## WC (P-6m2, no. 187), WC-type structure, in tension along [2-1-13], other stresses relaxed
RPBE results
remark: not checked against measurements; in r2SCAN an instability sets in before the peak
critical engineering strain εc at peak tensile stress: 17.5 %

## AlH(CH3)2(g) + CH3CH(CH3)OH(g) → AlH(CH3CH(CH3)O)(CH3)(g) + CH4(g)
ωB97M-V//ωB97X-D3(BJ) results
Eckart tunnelling correction κ for the highest-energy TS at 100 °C: 1
Eckart tunnelling correction κ for the highest-energy TS at 200 °C: 1
Eckart tunnelling correction κ for the highest-energy TS at 300 °C: 1
Eckart tunnelling correction κ for the highest-energy TS at 400 °C: 1

## HCOOH* → COOH* + H* on Rh(111) at a MeCp precoverage of 1.9 nm⁻², 1.57 nm² cell
harmonic transition-state theory on rev-vdW-DF2 results
remark: this method missed its lab check on clean surfaces' barriers; any barrier to entering the layer is left out
log₁₀ of the reaction probability per gas-surface collision at 300 °C, without blocking by the layer: -1.4

## α-cristobalite SiO2(101) with 4.9 single silanols per nm², reaction O-H* + Co(MeCp)2 → O-Co(MeCp)* + MeCpH (first ligand exchange), 1.63 nm² cell
HSE06-D3(BJ)//r2SCAN+rVV10 results
remark: not checked against measurements
adsorption energy of the reactant before it reacts (negative values mean binding): -0.90 eV
energy change from separated reactants to products still adsorbed on the surface: 0.45 eV